- Zr30CoIn4CBi18 (space group P31m): DFT-r2SCAN net magnetization 0.00 Bohr magnetons per atom
- Sn3HgCa2As2Se2 (space group P-3m1, trigonal): r2SCAN+rVV10 net magnetization 0.00 Bohr magnetons per atom